Simulation summary

Rb2MoS4 (Pnma), (100) surface, ending in S over Rb; r2SCAN+rVV10; calculated gap at face: 1.73 eV
InAgSeS (101) surface (I212121), terminated by Ag over S, from the bulk band edges; DFT-HSE06; ionization energy: 6.09 eV
CaAg2C2O6 (01-15) surface (R-3), terminated by O over O and O; DFT-r2SCAN; filled surface states above valence top: 0.39 eV; tensile surface stress averaged over directions: 1.1 N/m
AgCu3F6 (silver copper fluoride) (C2/m), (201) face, terminated by 3 F over AgCu3; DFT-r2SCAN; moment within spheres of topmost atoms (Cu): 0.55 μB
SnS (stannous sulfide) (Cmc21), (150) face, terminated by Sn over S and Sn; r2SCAN+rVV10; outer atoms move out from slab middle (Sn): -0.30 Å
m-hafnium dioxide, substitutional Sr impurity at the Hf site paired with a substitutional Ti impurity at the Hf site; DFT-HSE06 (remark: the host may rearrange around Sr_Hf–Ti_Hf(0); the host may rearrange around Sr_Hf(0)); binding energy (positive if they attract) (Sr_Hf(0) + Ti_Hf(0) → Sr_Hf–Ti_Hf(0)): 0.85 eV
wurtzite gallium mononitride (P63mc), substitutional Li impurity at the Ga site paired with a substitutional Mn impurity at the Ga site; DFT-r2SCAN; transition level above valence band (+1/0): -0.02 eV; transition level above valence band (0/-1): 1.20 eV; transition level above valence band (-1/-2): 1.73 eV; transition level above valence band (-2/-3): 2.69 eV
BaGe4O9 (barium tetragermanate) (P321), interstitial H, at the defect's most favorable μ limit; r2SCAN with HSE06 band edges (remark: further charges may be stable); formation energy with Fermi level in mid gap: 0.18 eV
GaCu2LaSr2O7 (310) surface (Ima2), terminated by Ga over O, from the bulk band edges; DFT-HSE06; ionization energy: 5.08 eV
Y2Ni2Ga intermetallic (Immm), (011) face, terminated by Y over Ni; DFT-r2SCAN; surface energy: 1.36 J/m²
AgIn5S8 (F-43m), Sn on In's site, site 16e at 0.63 0.63 0.63; DD-RSH-CAM; transition level above valence band (+1/0): 1.27 eV; transition level below conduction band (+1/0): 0.01 eV
PtF4 (platinum(IV) fluoride) (Fdd2), interstitial Li; r2SCAN with HSE06 band edges; unpaired electrons (charge +1): 0.00; unpaired electrons (charge 0): 1
MgH6S4O16 (001) surface (P21/c), terminated by O over HO (out of HO2), H (out of HO2), O, O, a half-occupied layer of S, HO, 2 O (out of HO2), O (out of HO2) and Mg, from the bulk band edges; r2SCAN+rVV10; electron affinity: 1.68 eV
orthorhombic magnesium silicon nitride (Pna21), substitutional Fe impurity at the Mg site, at the defect's most favorable μ limit; r2SCAN with HSE06 band edges; formation energy with Fermi level in mid gap: 0.94 eV
RbSbS2 (P-1), S vacancy, Wyck. 2i, x/a = 0.33, y/b = 0.98, z/c = 0.37; DD-RSH-CAM (remark: further charges may be stable); transition level above valence band (+2/+1): 1.32 eV; transition level below conduction band (+2/+1): 1.94 eV; transition level above valence band (+1/0): 1.37 eV; transition level below conduction band (+1/0): 1.89 eV
spinel zinc gallium oxide (110) surface (Fd-3m), terminated by a half-occupied layer of O over a half-occupied layer of Ga, a half-occupied layer of O and ZnGaO2; DFT-r2SCAN; surface energy: 1.75 J/m²
La2Zn6Ge3 (P-62m), (0001) surface, ending in Zn3Ge3 over La2Zn3; DFT-r2SCAN; work function: 4.85 eV
CuPt-ordered InAs0.5P0.5 (R3m), substitutional Fe impurity at the In site, Wyckoff position 3a (0, 0, 0.5); DFT-HSE06; transition level above valence band (0/-1): 0.29 eV; transition level below conduction band (0/-1): 0.54 eV
BiMgVO5 (bismuth magnesium vanadium oxide) (P21/c), Mg-on-Bi antisite; r2SCAN with HSE06 band edges; emission width at 300 K (electron capture at charge 0): 0.70 eV
BaZnSnS4 (barium zinc tin sulfide) (Fdd2), substitutional Al impurity at the Zn site, 16b site (0.11, 0.12, 0.75), under growth conditions most favorable to the defect; r2SCAN+rVV10 with HSE06 band edges (remark: further charges may be stable); formation energy with Fermi level at valence band top (charge +1): -1.52 eV
cristobalite-like boron orthophosphate, substitutional Be impurity at the B site; r2SCAN with HSE06 band edges (remark: further charges may be stable); zero phonon line (electron capture at charge 0): 7.01 eV; relaxation energy (electron capture at charge 0): 1.60 eV; mean phonon energy (electron capture at charge 0): 103 meV; lower bound on the Huang Rhys factor (electron capture at charge 0): 15.5; classical barrier to nonradiative capture (electron capture at charge 0): 4.59 eV; emission peak if radiative (electron capture at charge 0): 5.42 eV
ordered Mg0.75Zn0.25Se (100) surface (P-43m), terminated by a half-occupied layer of Mg over 2 Se, from the bulk band edges; r2SCAN+rVV10; ionization energy: 6.05 eV
Y3Ag2Zn9 (Immm), (001) surface, ending in 2 Zn over 2 Zn and Y and, on the other side, ending in YAg2Zn over 2 Zn; DFT-r2SCAN; mean surface energy: 1.28 J/m²; mean tensile surface stress averaged over directions: 0.6 N/m
ordered RbZnAs0.5P0.5 (P-6m2), As-on-Zn antisite, 1c site (1/3, 2/3, 0); r2SCAN+rVV10 with HSE06 band edges (remark: further charges may be stable); unpaired electrons (charge +1): 0.00; unpaired electrons (charge 0): 1; unpaired electrons (charge -1): 0.00